Simulation summary

We ran r2SCAN on Al3Au2HfIrTi2 (space group Amm2, orthorhombic) and found that its interband ε2 at 3 eV is 13 and its interband ε2 at 5 eV is 8.9.